Calculated properties

| formula | space group | case | method | result |
|---|---|---|---|---|
| In6AlP6As | P1 | - | hybrid DFT (HSE06) | theoretical largest E_g near the Fermi energy 1.502 eV; theoretical E_gap (HOMO-LUMO) 1.502 eV |
| RbScF2Cl2 | P4/mmm | neutral missing Rb atom, 24-atom supercell | hybrid DFT (HSE06) | theoretical largest E_g near the Fermi energy 5.687 eV; theoretical E_gap (HOMO-LUMO) 0.000 eV; M_tot per cell 1 Bohr magnetons; maximum local spin moment 0.098 Bohr magnetons |
| Fe4TiSi3 | P4/mmm | neutral Si-on-Ti antisite, 32-atom cell | B1WC | theoretical largest E_g near the Fermi energy 0.771 eV; theoretical E_gap (HOMO-LUMO) 0.771 eV |
| ZnCrAlS4 | Imma | Ga substituting for Al, 1 in 4 | MS-PBEl | theoretical largest E_g near the Fermi energy 1.394 eV; theoretical E_gap (HOMO-LUMO) 1.394 eV |